Simulation summary

[RPBE] lattice diffusion of Ge in fcc Ir (remark: the same calculation in r2SCAN missed its lab check): energy barrier for migration of the pair formed by Ge on an Ir site and an Ir vacancy = 2.06 eV